{"compound": "La₂SeSPo", "space_group": "Cm", "method": "optB86b-vdW", "remark": "doubtful: it includes the strain energy of another functional's geometry", "formation energy referenced to the P3̄m1 phases of La₂S₂Po and La₂Se₂Po [meV/atom]": 14.54}